Simulation summary

DFT-r2SCAN run on Zn₆Au₂Cu₃ (space group Imm2) finished: abs. cross section per particle volume (small sphere in water, 400–700 nm) = 18 μm²/μm³, abs. cross section per particle volume (small sphere in water, 700–1350 nm) = 3.0 μm²/μm³
DFT-r2SCAN run on In₃ZnLa (space group I-4m2) finished: abs. cross section per particle volume (small sphere in water, 400–700 nm) = 12 μm²/μm³, abs. cross section per particle volume (small sphere in water, 700–1350 nm) = 4.3 μm²/μm³
DFT-r2SCAN run on IrRh (space group C2/m) finished: abs. cross section per particle volume (small sphere in water, 400–700 nm) = 7.4 μm²/μm³, abs. cross section per particle volume (small sphere in water, 700–1350 nm) = 2.2 μm²/μm³
DFT-r2SCAN run on CoMnScGe₂ (space group I-4m2) finished: abs. cross section per particle volume (small sphere in water, 400–700 nm) = 16 μm²/μm³, abs. cross section per particle volume (small sphere in water, 700–1350 nm) = 5.7 μm²/μm³
r2SCAN+rVV10 run on 1T-VSeS (space group P3m1) finished: abs. cross section per particle volume (small sphere in water, 400–700 nm) = 16 μm²/μm³, abs. cross section per particle volume (small sphere in water, 700–1350 nm) = 4.4 μm²/μm³
DFT-r2SCAN run on AlRuCoGe (space group F-43m) finished: abs. cross section per particle volume (small sphere in water, 400–700 nm) = 15 μm²/μm³, abs. cross section per particle volume (small sphere in water, 700–1350 nm) = 5.6 μm²/μm³
DFT-r2SCAN run on SrPdScSe3 (space group Cmcm) finished: abs. cross section per particle volume (small sphere in water, 400–700 nm) = 12 μm²/μm³, abs. cross section per particle volume (small sphere in water, 700–1350 nm) = 7.1 μm²/μm³
DFT-r2SCAN run on SnGa₂Mg₅ (space group I4/mcm) finished: abs. cross section per particle volume (small sphere in water, 400–700 nm) = 10 μm²/μm³, abs. cross section per particle volume (small sphere in water, 700–1350 nm) = 3.4 μm²/μm³